DFT (r2SCAN) predicts that CaYAlO4 (C2/m, monoclinic) has a ρ of 4.65 g cm⁻³, an energy relative to competing phases of 7 meV per atom and a cohesive energy of the solid of 6.53 eV/atom.
DFT (r2SCAN) predicts that CaAuSb (P6_3mc, hexagonal) has a formation energy of -0.92 eV/atom.
DFT (r2SCAN) gives Mn3PtBe (I4mm, tetragonal) a ρ of 9.16 g cm⁻³, a cohesive energy of the solid of 4.12 eV/atom and a DOS at the Fermi level of 0.38 per eV per atom.
r2SCAN+U gives TiF2 (Fm-3m, cubic) a maximum spin polarization of the current over all directions of 0.0 %, a maximal altermagnetic spin-splitting energy of 0.00 eV and a mean altermagnetic band splitting of 0.000 eV.